{"formula": "In₂BaO₄", "sg": "P2₁/m, #11", "case": "V(O), crystallographic site 2e at (0.64, 0.25, 0.07), synthesis conditions most favoring the defect", "xc": "r2SCAN with HSE06 band edges", "remark": "further charges may be stable", "formation energy with the Fermi level at midgap [eV]": -0.41}